DFT results

Calculations on intermetallic Li$_2$Ni$_{13}$Au$_5$ (No. 1) (close pair) with PBEsol yield a shortest Li···Li pair distance d$_{min}$ of 2.627 Å.